Q: What does harmonic transition-state theory on r2SCAN+rVV10//rev-vdW-DF2 give for RuCl₂(CO)₃* → RuCl(CO)₃* + Cl* on Ru/Si-terminated CsCl-type RuSi(110) with 10.3 H/nm² preadsorbed (A = 0.97 nm²) (remark: the same calculation in rev-vdW-DF2 missed its lab check on clean surfaces' barriers; may be too fast, as any rise to the separated fragments isn't counted)?
A: The lg(k_fwd/s⁻¹) at 200 °C is 7.6, the lg(k_fwd/s⁻¹) at 300 °C is 8.6, the lg(k_fwd/s⁻¹) at 400 °C is 9.2 and the decadic logarithm of the reactive sticking coefficient at 300 °C in the absence of blocking by the layer is 0.0.

Q: What does harmonic transition-state theory on RPBE//rev-vdW-DF2 give for CoCl₂* → CoCl* + Cl* on Si-terminated CoSi₂(111) with 16.1 Si/nm² preadsorbed (A = 1.12 nm²) (remark: it may split as it lands)?
A: The lg(k_fwd/s⁻¹) at 200 °C is 4.4, the lg(k_fwd/s⁻¹) at 300 °C is 5.9 and the lg(k_fwd/s⁻¹) at 400 °C is 6.9.